{"compound": "sodium copper selenide NaCuSe", "space_group": "#129", "system": "biaxially strained by +2.4% in the (110) plane", "method": "PBE", "remark": "without LO-TO splitting", "highest optical phonon frequency at Γ [cm-1]": 187}
{"compound": "Al2AsBi", "space_group": "#156", "system": "with the lattice vectors of Al2AsSb", "method": "PET-OMat-S (machine-learned potential)", "remark": "without LO-TO splitting", "highest optical phonon frequency at Γ [cm-1]": 355}